Computed values

Task: estimate the TASK result for an O vacancy near the interface of a SiO₂ layer on the polar faces of GaN (SiO₂/GaN interface #1 (Ga-polar, (0001)), 0.7 Å on the amorphous SiO₂ side, bonded to 2Ga+1Si) (remark: one site in one model; the same calculation in HSE06 missed its lab check).
Answer: transition level above valence band of GaN (+2/0) 1.30 eV and transition level above valence band of GaN (0/-1) 2.76 eV

Task: estimate the r²SCAN result for an O interstitial defect near the Al₂O₃–GaN(0001) interface (3.1 Å into the amorphous Al2O3 from interface 1, the Ga face, (0001), of GaN against Al2O3, bonded to 2 Al + 1 O at charge 0, bonded to 3 Al at charge -2) (remark: one site in one model; a metastable level in HSE06; the same calculation in HSE06 missed its lab check).
Answer: transition level above valence band of GaN (0/-1) 0.44 eV and transition level above valence band of GaN (-1/-2) 0.37 eV

Q: What does TASK give for a near-interface Si dangling bond with three N back-bonds at Si₃N₄ on both polar faces of GaN (5.1 Å deep in a-Si₃N₄ on N-face GaN (0001̄), interface 2) (remark: one site in one model; the glass itself may hold the carrier; the same calculation in HSE06 missed its lab check)?
A: The transition level above valence band of GaN (0/-1) is 2.77 eV.

Task: estimate the r²SCAN result for a near-interface H_i at the GaN(0001)/pseudomorphic Al₀.₅Ga₀.₅N interface (in GaN, 5.3 Å from the Ga-face GaN(0001)/Al₀.₅Ga₀.₅N interface (no. 1), bonded to 1 N for q = +1 and 3 Ga for q = -1) (remark: one site in one model; the same calculation in HSE06 missed its lab check).
Answer: transition level above valence band of GaN (+1/-1) 2.29 eV

Task: estimate the HSE06 result for a near-interface H_i at the GaN(0001)/pseudomorphic Al₀.₂₅Ga₀.₇₅N interface (0.1 Å into the Al0.25Ga0.75N from interface 2, the N face, (000-1), of GaN against Al0.25Ga0.75N, bonded to 1 Ga + 1 N at charge +1, bonded to 1 Al + 2 Ga at charge -1) (remark: one site in one model; one charge is only metastable; this method missed its lab check).
Answer: transition level above valence band of GaN (+1/0) 3.64 eV, transition level below conduction band of GaN (+1/0) -0.43 eV, transition level above valence band of Al0.25Ga0.75N (+1/0) 3.85 eV and transition level below conduction band of Al0.25Ga0.75N (+1/0) -0.14 eV

Task: estimate the TASK result for an H interstitial defect near the Al₂SiO₅–GaN(0001) interface (5.1 Å into the GaN from interface 2, the N face, (000-1), of GaN against Al2SiO5, bonded to 1 Ga + 1 N at charge +1, bonded to 3 Ga at charge -1) (remark: one site in one model; a metastable level in HSE06; the same calculation in HSE06 missed its lab check).
Answer: transition level above valence band of GaN (0/-1) 1.35 eV